Simulation summary

SnZnCo, (100) slab, film thickness ~10 Å, plane indexed on the ordered lattice, Mn replacing the outermost Co atoms
functional: GGA-PBEsol
vacuum work function: 4.4 eV

PbAgLa(11-20) slab [P63mc], 9.7 Å thick
functional: r2SCAN+SOC
vacuum work function: 3.4 eV

Sr2Mg6Sn3 [P-62m], (10-10) surface, 14.9 Å film
functional: GGA-PBEsol
vacuum work function: 3.4 eV

TaCuZn2 [P4mm], (110) surface, 4.0 Å film
functional: HISS+SOC
vacuum work function: 4.0 eV

PtCoLa2Ge4(110) slab [Amm2], 6.1 Å thick
functional: vdW-DF
vacuum work function: 3.6 eV

Ga4IrCa(001) slab [Pmma], 20.7 Å thick
functional: GGA-PBEsol
vacuum work function: 3.4 eV

Pt4BaSi4, (100) slab, film thickness ~13 Å, plane indexed on the ordered lattice, Ir replacing the outermost Pt atoms
functional: HSE
remark: doubtful
vacuum work function: 4.1 eV

GaAuCa2(010) slab [Amm2], 6.1 Å thick
functional: r²SCAN
vacuum work function: 3.2 eV

Ta2BP(11-20) slab [P63/mmc], 5.0 Å thick
functional: vdW-DF2
vacuum work function: 4.4 eV

NiVGe(110) slab [P21/m], 11.3 Å thick
functional: r²SCAN
vacuum work function: 4.2 eV

Au4Al [I4/m], (001) surface, 9.5 Å film
functional: SCAN+rVV10
vacuum work function: 4.7 eV

In4PdPt2, (10-11) slab, film thickness ~7 Å, plane indexed on the ordered lattice, Ga replacing the outermost In atoms
functional: GGA-PBEsol
vacuum work function: 4.5 eV

IrCoAl2, (110) film, about 10 Å thick
functional: GGA-PBEsol
vacuum work function: 5.0 eV

AlRuZr(10-10) slab [P-62m], 21.0 Å thick
functional: r²SCAN
vacuum work function: 3.9 eV

In2Ag3Au8(110) slab [Cmmm], 7.0 Å thick
functional: HSE
vacuum work function: 4.3 eV

Ga3RhCa(100) slab [I4mm], 6.3 Å thick
functional: HSE
vacuum work function: 3.8 eV

Ag8Ge(100) slab [I4/mmm], 8.6 Å thick
functional: HSE
vacuum work function: 4.2 eV

Co2La3Ge4(010) slab [C2/m], 6.2 Å thick
functional: HISS
vacuum work function: 3.4 eV

InAgAu(110) slab [I4mm], 11.2 Å thick
functional: HISS
remark: doubtful
vacuum work function: 4.4 eV

AlFe2(0001) slab [P-3m1], 12.7 Å thick
functional: v2-sregTM
vacuum work function: 4.0 eV

Ga4CuY5(110) slab [P4/mmm], 4.9 Å thick
functional: HISS
vacuum work function: 3.2 eV

VPd5 [Cmmm], (100) surface, 7.7 Å film
functional: r²SCAN
vacuum work function: 4.8 eV

NiHf2GeSi, (010) slab, thickness ≈ 8 Å, indices referred to the ordered cell
functional: SOGGA
vacuum work function: 4.3 eV

Pt4Co, (10-11) slab, ~7 Å thick ({733} of the parent cubic lattice), outermost Pt replaced by Ir
functional: r²SCAN
remark: doubtful
vacuum work function: 5.4 eV

GaMnGe(001) slab [I4/mmm], 11.5 Å thick
functional: HSE
vacuum work function: 4.7 eV

WTa2(001) slab [I4/mmm], 14.6 Å thick
functional: WC
vacuum work function: 4.1 eV

GaSrN(100) slab [P4/nmm], 13.2 Å thick
functional: GGA-PBEsol
vacuum work function: 2.8 eV

Pd2Sc3Mg, (110) slab, ca. 12 Å thick, outermost magnesium exchanged for cadmium
functional: vdW-DF-C09
vacuum work function: 3.1 eV

Ti3MoCu2 [P4/mmm], (110) surface, 8.9 Å film
functional: r2SCAN+SOC
vacuum work function: 4.4 eV

CeHg [Pm-3m], (110) surface, 8.0 Å film
functional: GGA-PBEsol
vacuum work function: 3.3 eV

VNiGa [P63/mmc], (11-20) surface, 8.2 Å film
functional: HSE
vacuum work function: 5.1 eV

AlNiLaMg(110) slab [Cmc21], 11.9 Å thick
functional: HSE
vacuum work function: 4.1 eV